EtI adsorbed on α-cristobalite SiO2(101) with 4.9 single silanols per nm², coverage 0.61 per nm², intact by r2SCAN+rVV10 -> substrate deformation energy E$_{def}$,sub 0.07 eV, E(adsorbate in adsorbed geometry) − E(relaxed free adsorbate) 0.00 eV, interaction energy of the deformed adsorbate and surface -0.58 eV, nonlocal dispersion component of E$_{ads}$ -0.25 eV
amorphous InGaZnO4 of low density (5.24 g/cm³), In atom (bonded to 6 O; 2.80 Å from the defect) at interstitial H (charge +1; as a hydroxyl; nearest metals Zn at 2.4 Å, Zn at 2.4 Å, In at 2.7 Å, In at 2.7 Å and In at 2.7 Å) by LAK on r2SCAN geometries (remark: such values missed their lab check, which had only other elements; a learned potential made the glass) -> nuclear quadrupole interaction constant C_Q(¹¹⁵In) -214 MHz
CH$_{3}$NH* → CH$_{3}$* + NH* on hex. MoSi$_{2}$(10$\bar{1}$1) (Si-term.) by rev-vdW-DF2 (remark: this method missed its lab check) -> energy barrier for the surface reaction from the adsorbed initial state 2.30 eV
O(2×2)/Ru(0001) surface with hcp-site O at 1/4 ML coverage, surface Ru atom (bonded to H, O and 9 Ru, and to As of the adsorbate; 1.0 Å below the adsorbate-free surface's top heavy atom; one of 2 alike) beside reacted AsH3 (split into As (on Ru) and 3 × H (on Ru)), 0.99 nm⁻² coverage by r2SCAN+rVV10 (remark: other products may be lower) -> ruthenium–hydrogen bond length 1.81 Å, ruthenium–oxygen bond length 2.06 Å, minimum bond distance r$_{min}$(Ru–Ru) 2.66 Å, longest Ru–Ru bond length 2.82 Å, interatomic distance of the Ru-As bond (substrate to adsorbate) 2.46 Å
a-Si$_{3}$N$_{4}$ slab terminated by NH$_{2}$ (4.3 nm⁻²) and NH (4.3 nm⁻²), reaction N-H* + MoO2Cl2 → N-MoO2Cl* + HCl at a full inhibitor layer of 1,2-ethanedithiol (bound by ethanedithiol + NH2* → C2H5S2* + NH3; 3.4 per nm²), lateral cell area: 1.16 nm² by r2SCAN+rVV10 (remark: not checked against measurements; its edge-sharing tetrahedra may be unusually reactive; one patch of a glass that a learned potential made; the reference layer relaxed to a lower form; the slab has a lower form) -> E$_{TS}$ relative to the separated reactants 0.67 eV, activation barrier from the adsorbed state 1.37 eV, reaction energy from the separated reactants to the adsorbed products 0.33 eV, ΔE, separated reactants → separated products 0.42 eV
F-terminated m-HfO$_{2}$($\bar{1}$11) (18.3 F nm⁻²), surface Hf atom (bonded to 5 F and 2 O, and to N of the adsorbate; 1.0 Å below the adsorbate-free surface's top heavy atom) beside intact adsorbed Hf(NMe2)4, 0.76 nm⁻² coverage by r2SCAN on r2SCAN+rVV10 geometries (remark: the surface is metastable, as it has a lower form; a bond of the surface opens) -> ground-state QTAIM charge of Hf 2.71 e
copper (Cu) (Fm$\bar{3}$m), substitutional-interstitial Rh-C pair (Rh on the Cu site), 108-site cell, d$_{pair}$ = 1.87 Å, 4 host neighbors in common, CN(C–Cu) = 5 by RPBE on rescaled r2SCAN geometries (remark: not checked against measurements) -> E$_{b}$ (positive if bound) 0.553 eV
Al3V (I4/mmm), 0.2 at.% excess V, D022 structure by RPBE + transition-state theory with r2SCAN vibrations (remark: the same calculation in r2SCAN missed its lab check on diffusion in compounds; uses lower magnetic states in which it wasn't relaxed; a lower path may exist) -> Arrhenius activation energy of the basal-plane mass-transport diffusion coefficient of V (not the tracer coefficient) at 300 °C 2.15 eV, log10 of the mass-transport (not tracer) diffusion coefficient of V in cm²/s at 100 °C in the basal plane -33.0, log10 of the mass-transport (not tracer) diffusion coefficient of V in cm²/s at 300 °C in the basal plane -22.9, log10 of the mass-transport (not tracer) diffusion coefficient of V in cm²/s at 400 °C in the basal plane -20.1